First-principles data

PBEsol run on GdTi2Ir2 (Fmmm, #69) finished: compression modulus = 155 GPa
r²SCAN run on ordered Tl2S0.5Se0.5 (P-1, #2) finished: compression modulus = 16 GPa
MACE-MPA-0 (machine-learned potential) run on FeIrB (Fdd2, #43) finished: compression modulus = 203 GPa
PET-OMat-S (machine-learned potential) run on Co3RhSb8 (P1) finished: compression modulus = 100 GPa
MACE-MPA-0 (machine-learned potential) run on Ti5WMn4 (P4/mmm, #123) finished: compression modulus = 165 GPa
PET-OMat-S (machine-learned potential) run on Ru2Co5Cu5 (P3m1, #156) finished: compression modulus = 173 GPa
PBEsol run on Sn2OFBr (Cmme) finished: compression modulus = 43 GPa
MACE-MPA-0 (machine-learned potential) run on Sr4Pb4S4Te3Se (R3m) finished: compression modulus = 37 GPa
HSE06 run on ZnCd5S5Se (P2) finished: compression modulus = 60 GPa
MACE-MPA-0 (machine-learned potential) run on Nb4CrN5 (I4/m, #87) finished: compression modulus = 266 GPa
PET-OMAD-S (machine-learned potential) run on BaMgPt2Al (I-4m2) finished: compression modulus = 81 GPa
PBEsol run on In2AlGa3P4As2 (C2, #5) finished: compression modulus = 74 GPa
PET-OMAD-S (machine-learned potential) run on BaZnIn4 (Cmcm) finished: compression modulus = 41 GPa
GFN1-xTB (tight binding) run on BeCuAgCl4 (I-4, #82) finished: compression modulus = 30 GPa
r²SCAN run on Ti3Fe5RuSi3 (Imm2, #44) finished: compression modulus = 252 GPa
MACE-MPA-0 (machine-learned potential) run on Sc2MoO6 (P42/mnm, #136) finished: compression modulus = 182 GPa
SevenNet-0 (machine-learned potential) run on Ta3V2Mo3 (Immm) finished: compression modulus = 214 GPa
PBEsol run on Sn3CuAg2 (R-3c, #167) finished: compression modulus = 81 GPa
LDA run on MgPt3 (Cmmm, #65) finished: compression modulus = 231 GPa
MACE-MPA-0 (machine-learned potential) run on SrCaTa2N2O4 (Pm) finished: compression modulus = 129 GPa
MACE-MPA-0 (machine-learned potential) run on Li8Be4SnGe3 (P-43m) finished: compression modulus = 58 GPa
r²SCAN run on Hf3Zr2MnGaSb2 (Amm2, #38) finished: compression modulus = 107 GPa
MACE-MPA-0 (machine-learned potential) run on Fe5Ga (C2/m, #12) finished: compression modulus = 181 GPa
PBEsol run on NaSrPb3B3N6 (R-3m, #166) finished: compression modulus = 82 GPa
r²SCAN run on Ca5Bi2O2 (P4/mmm, #123) finished: compression modulus = 55 GPa
PBEsol run on TiNb2B2 (P4/mbm, #127) finished: compression modulus = 234 GPa
SevenNet-0 (machine-learned potential) run on Sn2SbTe4 (Fdd2) finished: compression modulus = 22 GPa
MACE-MPA-0 (machine-learned potential) run on Ni8ZnSi2 (Immm, #71) finished: compression modulus = 178 GPa
PET-OMAD-S (machine-learned potential) run on SrMg5Se5S (Cm, #8) finished: compression modulus = 61 GPa
Stillinger-Weber (force field) run on ordered HgSe0.5S0.5 (Cm, #8) finished: compression modulus = 59 GPa
PBEsol run on Ni8Al (I4/mmm) finished: compression modulus = 219 GPa
optPBE-vdW run on YMoN3 (Cmcm, #63) finished: compression modulus = 144 GPa